DFT results

Neutral Zn_Au in Zn3Au2Rh (space group P4/mmm, #123) (24-atom cell) was studied in AM05, where its mean density of states in a window of roughly ±0.4 eV centred on EF equals 0.275 states/eV per atom.

Neutral Yb_i in CoYbCsS3 (space group Cmcm, #63) (36-atom cell) was studied in EV93 (remark: doubtful; 4f moments left out), where its mean density of states in a window of roughly ±0.4 eV centred on EF equals 0.445 states/eV per atom, its spin polarization ratio near the Fermi energy equals -22.07 %, its total spin moment per cell equals 11.93 μB and its largest atomic spin magnetic moment equals 2.347 μB.

Sr substituting for Ba in BaPd2SnSb (space group P-1) (1 in 6) was studied in r2SCAN, where its mean density of states in a window of roughly ±0.4 eV centred on EF equals 0.488 states/eV per atom.

Within HSE06, In_Sn (6-fold site) in Sn2Ca (space group R-3m, #166) (1 in 16) is found to have a mean density of states in a window of roughly ±0.4 eV centred on EF of 0.101 states/eV per atom.

Within PBEsol, Ga_Al in AlAg3 (space group C2/m, #12) (1 in 8) is found to have a mean density of states in a window of roughly ±0.4 eV centred on EF of 0.281 states/eV per atom.

Neutral V_Pt in Pt6Ba2BSb (space group R-3m, #166) (30-atom cell) was studied in HSE06, where its mean density of states in a window of roughly ±0.4 eV centred on EF equals 0.352 states/eV per atom.

Within r2SCAN, Fe_Pd in B2 AlPd (space group Pm-3m, #221) (1 in 16) is found to have a mean density of states in a window of roughly ±0.4 eV centred on EF of 0.336 states/eV per atom, a spin polarization ratio near the Fermi energy of -4.34 %, a total spin moment per cell of 2.038 μB and a largest atomic spin magnetic moment of 2.056 μB.

Hf_Zr in NbTa2ZrN4 (space group P4mm, #99) (1 in 4) was studied in rev-vdW-DF2, where its mean density of states in a window of roughly ±0.4 eV centred on EF equals 0.390 states/eV per atom.

Within AM05, Ag2FeLa5 (space group Pbam, #55) is found to have a mean density of states in a window of roughly ±0.4 eV centred on EF of 1.156 states/eV per atom.

B_Te in merenskyite (palladium ditelluride) (1 in 18) was studied in PBEsol, where its mean density of states in a window of roughly ±0.4 eV centred on EF equals 0.465 states/eV per atom.

Pb_In (6-fold site) in In3Pd2 (space group P-3m1, #164) (1 in 18) was studied in r2SCAN, where its mean density of states in a window of roughly ±0.4 eV centred on EF equals 0.276 states/eV per atom.

Hf2In (space group P21/m) was studied in OFR2, where its mean density of states in a window of roughly ±0.4 eV centred on EF equals 0.753 states/eV per atom.

Neutral Sn_Ag (site 4 of 7) in SnAg14Ge (space group Amm2, #38) (32-atom cell) was studied in PBEsol, where its mean density of states in a window of roughly ±0.4 eV centred on EF equals 0.290 states/eV per atom.

A neutral Ca interstitial in CaLa5Au6 (space group C2/m) (24-atom cell) was studied in LDA, where its mean density of states in a window of roughly ±0.4 eV centred on EF equals 0.846 states/eV per atom.

Li_Al in B2 rhodium aluminide (space group Pm-3m, #221) (1 in 16) was studied in TM, where its mean density of states in a window of roughly ±0.4 eV centred on EF equals 0.191 states/eV per atom.

A15 trichromium silicide was studied in revTPSS, where its mean density of states in a window of roughly ±0.4 eV centred on EF equals 0.674 states/eV per atom.